DFT results

Within rev-vdW-DF2, NiPSe3 (C2/m) is found to have a net moment of 0.00 μB per atom.

Within LDA, trigonal ReMo$_{2}$TiS$_{8}$ (P3m1) is found to have a largest spin moment on one atom of 0.383 μB.

Within r²SCAN, LaScGe (I4/mmm) is found to have an energy of formation of -0.82 eV per atom.

In the lab, Cu (Fm-3m) shows a shear modulus of 46 GPa (fcc), a Young's modulus of 120 GPa (fcc), a C12 of 121 GPa (single crystal, 300 K) and a C44 of 75.4 GPa (cubic, single crystal, 298 K). Within PBEsol, fcc copper is found to have a density of states within about 0.2 eV of the Fermi level of 0.296 states/eV per atom, a mean Fermi velocity of 10.98 10⁵ m/s, a shear modulus (Hill average) of 58.90 GPa, a Young's modulus (Hill average) of 158.0 GPa, an elastic constant C12 of 145.9 GPa and an elastic constant C44 of 92.27 GPa.

cubic rubidium lead tribromide (Pm$\bar{3}$m) was studied in PBEsol, where its volume equals 40.4 Å³ per atom.

monoclinic SnSiO$_{4}$ (P2) (under biaxial strain of -2.4% in the (100) plane) was studied in vdW-DF-cx (remark: doubtful), where its hole mass (harmonic mean over directions) equals 5.834 m_e.

Experiment gives NbC (Fm-3m) a formation enthalpy of -138 kJ/mol, or -0.715 eV/atom (298 K). Within r²SCAN, rock-salt niobium monocarbide (Fm$\bar{3}$m) is found to have an energy of formation of -0.70 eV per atom.

Within PBE, hexagonal barium germanate (P6$_{3}$/mmc) is found to have a volume of 14.8 Å³ per atom.